Computed values

MoCl<sub>5</sub> on clean Rh(111), associative (non-dissociative) adsorption at 1.01 nm⁻² by vdW-DF2 (remark: the clean slab may have lower forms) → shortest bond from adsorbate Mo to surface Rh 2.48 Å